Calculated properties

Within r²SCAN, Y$_{2}$Al$_{3}$ (Fdd2, orthorhombic) is found to have a mean Y Bader volume of 17.8 Å³ and a mean Al Bader volume of 25.7 Å³.
Within r2SCAN+rVV10, Li2TlYBr6 (R3) is found to have a cell volume per atom of 29 Å3/atom.